HSE06 run on NiAs-type RhBi in P63/mmc finished: bulk modulus calculated with the HSE06 hybrid functional = 137 GPa, elastic shear modulus μ at the HSE06 level = 50 GPa, HSE06 Young's modulus = 133 GPa